DFT results

formula & symmetry & theory & remark & log moment slope with log volume & hydrostatic bulk modulus [GPa] \\
\hline
Fe4Al3Si & P4/mmm & r2SCAN & - & 0.99 & 164 \\
C14 PrMn2 & P63/mmc & r2SCAN & 4f moments left out & 0.55 & 48.2 \\
EuNi$_5$In & R$\bar{3}$m & r2SCAN & - & 0.67 & 127 \\
CFTS (Cu$_2$FeSnS$_4$) & P$\bar{4}$2m & r2SCAN & - & 0.25 & 76.9 \\
Co$_2$Zn$_3$Si & Fd$\bar{3}$m & r2SCAN & - & 3.47 & 154 \\
V$_2$FeB$_2$ & P4/mbm & r2SCAN & - & 1.73 & 261 \\
Hf$_2$MnRu & P4/mmm & r2SCAN & - & 2.26 & 119 \\
ZrNi2Rh & P4/mmm & r2SCAN & - & 2.61 & 196 \\